Simulation summary

compound  symmetry  case  functional  result
AuPdSb2  P-3m1  at 1 GPa  r2SCAN meta-GGA  atomic volume 22 Å3/atom
Zr6HfN7  R-3m  at 12 GPa  OFR2  N(E) within ~0.4 eV of EF 0.319 states/eV per atom